Computed values

A C atom (in C9H17HfN2; bonded to H, 2 C and Hf; one of 5 alike) of the adsorbed product of the step N-H* + HfCp(NMe2)3 → N-Hf(C5H5)(NMe2)2* + HNMe2 on β-Si3N4(0001) with 6.0 NH2 and 6.0 NH per nm² (coverage 0.67 per nm²) was studied in r2SCAN on r2SCAN+rVV10 geometries (remark: the product may have lower forms), where its Bader effective charge of carbon in the ground state equals -0.19 e, its C Bader charge (core-hole state, incl. hole charge) equals -1.28 e, its adsorbate Bader electron gain in the core-hole state (overstates charge transfer) equals 0.14 and its initial-state C 1s CLS range over like atoms (max − min) equals 0.15 eV.
the first intermediate in the aqueous cleavage of the Si-N bond of Si(OSiH3)(NH2)2-NHSiH3 (a cluster model of silicon oxynitride) by HF2⁻ (3 further explicit waters, etchant at 1 mol/L, associative path; at this point: adduct) was studied in B3LYP-D4/C-PCM, where its r(Si–N_leaving) equals 1.731 angstrom, its silicon–fluorine distance in the new bond equals 1.738 angstrom and its new bond–leaving group bond angle equals 90 deg.
An O atom (bonded to 2 In and 2 Zn; 3.39 Å from the defect) at an O vacancy (charge 0; the missing O was bonded to 2 In and 1 Ga; nearest metals In at 1.9 Å, In at 2.0 Å, Ga at 2.9 Å, Zn at 3.9 Å and Zn at 4.0 Å) in amorphous InGaZnO4 with a low mass density of 5.53 g cm⁻³ was studied in LAK on r2SCAN geometries (remark: such values missed their lab check; a learned potential made the glass), where its ¹⁷O C_Q equals 2.79 MHz.
Within transition-state theory on RPBE//r2SCAN+rVV10, the etch step (*O)2SiF2 + CF2(g) → (*O)SiF2-CF2-*O (CF2 inserting into the Si-O back bond; once the site has reacted with 1 HF) on hydroxylated α-cristobalite SiO2(101) with 4.9 single silanols per nm² (1.63 nm² supercell) (remark: r2SCAN+rVV10 missed its lab check on barriers) is found to have a log10 of the rate of passing over the activation barrier in s⁻¹ per available site, gas reactant at 1 Torr, 25 °C of -12.7, a log10 of the rate of passing over the activation barrier in s⁻¹ per available site, gas reactant at 1 Torr, 250 °C of -6.9 and a log10 of the rate of passing over the activation barrier in s⁻¹ per available site, gas reactant at 1 Torr, 600 °C of -3.7.
CHCHCHCHCH adsorbed on N/Ti-terminated TiN(100) was studied in optB88-vdW//rev-vdW-DF2 (remark: the same calculation in rev-vdW-DF2 missed its lab check), where its formation energy w.r.t. CH4(g) + H2(g) equals 6.72 eV.
A Be_Al center in B3 aluminum arsenide (charge -1, Td symmetry, local vibrational mode: the only one, 3-fold degenerate) was studied in PBEsol at r2SCAN's lattice, where its harmonic vibrational frequency (64-site supercell, single k-point) equals 469 cm⁻¹.
the gas-phase reaction SnH3(NCO) → SnH2 + HNCO was studied in CCSD(T)//PBE0-D3(BJ) (remark: not checked against measurements), where its one-step enthalpy of the transition state relative to the reactants at 298 K equals 216.1 kJ/mol.
Within HSE06 (partly with r2SCAN force constants) + T-matrix and Boltzmann transport, a Ge_Sn center in rutile tin dioxide in P4_2/mnm (electrically neutral, 1x10^20 defects/cc) (remark: the same calculation in r2SCAN missed its lab check) is found to have a mean inverse phonon lifetime at 1.5 THz from defect-induced force-constant changes alone of 0.15 ns⁻¹, a mean inverse phonon lifetime at 2 THz from defect-induced force-constant changes alone of 0.47 ns⁻¹, a mean inverse phonon lifetime at 3 THz from defect-induced force-constant changes alone of 3.3 ns⁻¹, a mean inverse phonon lifetime at 4 THz from defect-induced force-constant changes alone of 14 ns⁻¹, a mean inverse phonon lifetime at 6 THz from defect-induced force-constant changes alone of 26 ns⁻¹ and a mean inverse phonon lifetime at 8 THz from defect-induced force-constant changes alone of 59 ns⁻¹.